DFT results

## Ga-on-Si substitution near the SiO2/polar GaN interfaces, interface 1, GaN (0001) (Ga face)/amorphous SiO2, d = 2.0 Å into the SiO2, site bonded to 4 O atoms
HISS results
remark: one site in one model; involves a charge at which the stack's own anions bond to each other; the same calculation in HSE06 missed its lab check
(+1/0) charge transition level above the VBM of GaN: 0.77 eV

## nitrogen vacancy (V_N) in the vicinity of the Al2O3/GaN(0001) interface, 0.9 Å into the GaN from its (000-1) nitrogen-face interface with Al2O3 (interface 2)
HISS results
remark: one site in one model; a lower state of another sort isn't counted; the same calculation in HSE06 missed its lab check
(+3/+1) charge transition level above the VBM of GaN: 1.17 eV